Calculated properties

- Ga2SrN2 (space group #166): HSE06 V/N 14.3 A^3/atom